Calculated properties

Compound & Space group & Case & Functional & Result & measured \\
\hline
hexagonal titanium vanadium aluminum nitride (Ti3VAl2N2) & P-6m2, no. 187 & - & r²SCAN & mass density 4.526 g/cm³; average nearest-neighbor distance 2.234 Å; cell parameter a 2.945 Å; unit-cell edge length c 27.01 Å & - \\
orthorhombic Sn3Se2Te & Cmc21, no. 36 & - & r²SCAN+rVV10 & mass density 4.954 g/cm³; average nearest-neighbor distance 2.755 Å; cell parameter a 11.85 Å; length of lattice vector b 11.51 Å; unit-cell edge length c 6.309 Å; shortest Sn nearest-neighbor distance 2.711 Å & - \\
monoclinic In4N2PAs & Cm, no. 8 & - & r²SCAN & mass density 5.876 g/cm³; average nearest-neighbor distance 2.286 Å; cell parameter a 14.57 Å; length of lattice vector b 3.861 Å; unit-cell edge length c 6.713 Å; lattice angle β of the conventional cell 117.4 ° & - \\
monoclinic vanadium gallium oxide (V3GaO8) & Cm, no. 8 & (010)-layered antiferromagnetic order & r²SCAN & mass density 4.307 g/cm³; average nearest-neighbor distance 1.791 Å & - \\
monoclinic CdAsP & C2, no. 5 & - & r²SCAN & mass density 5.062 g/cm³; average nearest-neighbor distance 2.384 Å; cell parameter a 4.595 Å; length of lattice vector b 11.17 Å; unit-cell edge length c 6.010 Å; lattice angle β of the conventional cell 111.8 ° & - \\
Ni9ZnSb2 & I4/mmm & I4/mmm order with 56% unlike pairs & r²SCAN & mass density 9.646 g/cm³; average nearest-neighbor distance 2.534 Å; cell parameter a 5.143 Å; unit-cell edge length c 21.79 Å & - \\
trigonal zirconium tin selenide (Zr2SnSe6) & P-31m, no. 162 & - & r²SCAN+D3(BJ) & mass density 5.477 g/cm³; average nearest-neighbor distance 2.701 Å; cell parameter a 6.596 Å; unit-cell edge length c 6.235 Å; average distance from the Zr site to its 6 nearest neighbors 2.699 Å & - \\
rhombohedral iron tin lead oxide (FeSnPb2O6) & R-3, no. 148 & ordering with R-3 symmetry, 0% of pairs unlike & r²SCAN+rVV10 & mass density 7.336 g/cm³; average nearest-neighbor distance 2.046 Å; cell parameter a 5.275 Å; unit-cell edge length c 38.60 Å & - \\
orthorhombic zinc gold gallium selenide (Zn2AuGaSe4) & Amm2, no. 38 & - & r²SCAN & mass density 6.152 g/cm³; average nearest-neighbor distance 2.431 Å; cell parameter a 4.093 Å; length of lattice vector b 8.154 Å; unit-cell edge length c 11.54 Å; average distance from the Au site to its 4 nearest neighbors 2.544 Å & - \\
cubic gallium sulfide (GaS) & Fm-3m, no. 225 & - & r²SCAN & mass density 4.761 g/cm³; average nearest-neighbor distance 2.608 Å; cell parameter a 5.217 Å; average distance from the S site to its 6 nearest neighbors 2.608 Å & GaS (hexagonal (lamellar), P63/mmc): density 3.86 g/cm³ \\
LuPt2Al & Fm-3m & - & r²SCAN & mass density 14.34 g/cm³; average nearest-neighbor distance 2.813 Å; cell parameter a 6.497 Å; average distance from the Lu site to its 8 nearest neighbors 2.813 Å & - \\
trigonal Ni-Au-In-Bi compound Ni2Au2In5Bi & P3m1, no. 156 & - & r²SCAN & mass density 9.970 g/cm³; average nearest-neighbor distance 2.716 Å; cell parameter a 4.431 Å; unit-cell edge length c 12.68 Å; average distance from the Au site to its 11 nearest neighbors 2.993 Å & - \\